First-principles data

Within RPBE on rescaled PBEsol geometries, the step edge parallel to [1-12] between (110) terraces of rhodium metal in #225 (vicinal model: unreconstructed (7 5 -1), single-height steps, terrace width = 6.5 Å) (remark: rough, as it depends on the slab's thickness; such dipoles came out smaller than the few measured ones) is found to have an electric dipole moment of one repeat length of step (positive for work function change ΔΦ < 0) of -0.026 D. Within RPBE on rescaled PBEsol geometries, the step edge parallel to [1-12] between (110) terraces of iridium in #225 (vicinal model: unreconstructed (5 3 -1), single-height steps, terrace width = 4.4 Å) (remark: rough, as it depends on the slab's thickness; such dipoles came out smaller than the few measured ones) is found to have an electric dipole moment of one repeat length of step (positive for work function change ΔΦ < 0) of -0.057 D.